[r²SCAN0] SnGe3Si2N8 (space group Imm2), Al substituting for Si, 1 in 4 (remark: doubtful): net magnetic moment of the simulation cell (spin only) = 0.500 μB, largest single-site spin moment (m_max) = 0.120 μB
[DFT (LDA)] ordered MoS1.5Se0.5 (space group P-3m1), neutral molybdenum vacancy defect (next to 6 S), 36-atom host supercell (remark: doubtful: the moment doesn't fit the electron count, so bands are partly filled on this k-mesh): net magnetic moment of the simulation cell (spin only) = 1.339 μB, largest single-site spin moment (m_max) = 0.216 μB
[PBE+D3] Ga4P2AsSb (space group P3m1), Si substituting for Sb, 1 in 4 (remark: doubtful): net magnetic moment of the simulation cell (spin only) = 0.429 μB, largest single-site spin moment (m_max) = 0.080 μB
[DFT-PBEsol] LiInO2 (space group I41/amd), Ni substituting for Li, under +1.2% of biaxial strain in the (001) plane, 25% Ni (remark: doubtful: the moment doesn't fit the electron count, so bands are partly filled on this k-mesh): net magnetic moment of the simulation cell (spin only) = 1.209 μB, largest single-site spin moment (m_max) = 1.103 μB
[DFT-PBE] GeSi2N4 (space group Pm), neutral nitrogen vacancy defect (site 6 of 8), 28-atom host supercell (remark: doubtful): net magnetic moment of the simulation cell (spin only) = 0.346 μB, largest single-site spin moment (m_max) = 0.102 μB
[HSEsol] wurtzite CdTe (space group P63mc), neutral Cd vacancy, 36-atom cell: net magnetic moment of the simulation cell (spin only) = 2 μB, largest single-site spin moment (m_max) = 0.162 μB
[SCAN] xenotime YPO4 (space group I41/amd), Ge substituting for P, 1 in 6: net magnetic moment of the simulation cell (spin only) = 0.995 μB, largest single-site spin moment (m_max) = 0.101 μB
[DFT (r2SCAN)] ordered Hf0.75Zr0.25O2 (space group P1), phosphorus incorporated on the oxygen sublattice (site 8 of 8), on 1 of 16 sublattice sites: net magnetic moment of the simulation cell (spin only) = 1 μB, largest single-site spin moment (m_max) = 0.386 μB
[DFT (r2SCAN)] ordered Mg0.4Zn0.6Te (space group Cm), bismuth incorporated on the zinc sublattice (site 3 of 3), on 1 of 9 sublattice sites (remark: doubtful): net magnetic moment of the simulation cell (spin only) = 0.332 μB, largest single-site spin moment (m_max) = 0.079 μB
[PBE+D3] α-cristobalite germanium(IV) oxide, gallium incorporated on the germanium sublattice, dopant: Ga, 25%: net magnetic moment of the simulation cell (spin only) = 1 μB, largest single-site spin moment (m_max) = 0.220 μB
[PBE+rVV10L+U] CoV2O6 (cobalt(II) metavanadate) (space group C2/m), neutral interstitial fluorine atom, 27-atom host supercell: net magnetic moment of the simulation cell (spin only) = 10 μB, largest single-site spin moment (m_max) = 3.175 μB
[r²SCAN+D3(BJ)] ordered Na0.5Li0.5NbBr6 (space group Pc), tellurium incorporated on the bromine sublattice (site 4 of 12), on 1 of 24 sublattice sites (remark: doubtful): net magnetic moment of the simulation cell (spin only) = 0.111 μB, largest single-site spin moment (m_max) = 0.055 μB
[DFT-PBEsol] SrCaSi (space group Pnma), arsenic incorporated on the silicon sublattice, dopant: As, 25% (remark: doubtful): net magnetic moment of the simulation cell (spin only) = 0.217 μB, largest single-site spin moment (m_max) = 0.010 μB
[RPBE] Na4SnO4 (space group P-1), neutral Sn vacancy, 36-atom cell: net magnetic moment of the simulation cell (spin only) = 4 μB, largest single-site spin moment (m_max) = 0.984 μB
[DFT (LDA)] Li16Nb2N8O (space group R-3), neutral interstitial fluorine atom, 27-atom host supercell: net magnetic moment of the simulation cell (spin only) = 1 μB, largest single-site spin moment (m_max) = 0.128 μB
[r²SCAN+rVV10] Sn2GeSSe5, indium incorporated on the tin sublattice (next to 2 S and 4 Se) in a sheet, dopant: In, 16.7% (remark: doubtful): net magnetic moment of the simulation cell (spin only) = 1 μB
[DFT-PBE] ordered Mg0.6Zn0.4O (space group R-3m), nitrogen incorporated on the oxygen sublattice (site 1 of 3), on 1 of 20 sublattice sites: net magnetic moment of the simulation cell (spin only) = 1 μB, largest single-site spin moment (m_max) = 0.442 μB
[r²SCAN+rVV10] ferroelectric orthorhombic zirconium(IV) oxide, neutral zirconium vacancy defect, 24-atom host supercell: net magnetic moment of the simulation cell (spin only) = 4 μB, largest single-site spin moment (m_max) = 0.880 μB
[DFT (r2SCAN)] O3-sodium cobalt oxide (space group R-3m), neutral sodium vacancy defect, 28-atom host supercell: net magnetic moment of the simulation cell (spin only) = 1 μB, largest single-site spin moment (m_max) = 0.122 μB
[DFT-PBEsol] ordered Ga0.25Al0.75N (space group Pm), neutral nitrogen self-interstitial, 32-atom host supercell: net magnetic moment of the simulation cell (spin only) = 1 μB, largest single-site spin moment (m_max) = 0.388 μB
[DFT (LDA)] CsCl (caesium chloride) (space group Cmmm), sulfur incorporated on the chlorine sublattice, 6.25% S-doped, under -3% (110) epitaxial strain: net magnetic moment of the simulation cell (spin only) = 0.999 μB, largest single-site spin moment (m_max) = 0.469 μB
[DFT-PBEsol] chalcopyrite zinc germanium diphosphide, neutral zinc vacancy defect, 40-atom host supercell (remark: doubtful): net magnetic moment of the simulation cell (spin only) = 0.000 μB
[DFT (r2SCAN)] Ga5InN6 (space group P3m1), neutral nitrogen vacancy defect (site 2 of 6), 48-atom host supercell (remark: doubtful): net magnetic moment of the simulation cell (spin only) = 0.375 μB, largest single-site spin moment (m_max) = 0.020 μB
[DFT-PBE] Si2CO6 (space group C2), neutral interstitial hydrogen atom, 36-atom host supercell: net magnetic moment of the simulation cell (spin only) = 1 μB, largest single-site spin moment (m_max) = 0.557 μB